Calculated properties

compound & symmetry & functional & rigidity modulus [GPa] & E [GPa] \\
\hline
CaSiO3 (calcium metasilicate) & R-3 & r²SCAN & 87 & 223 \\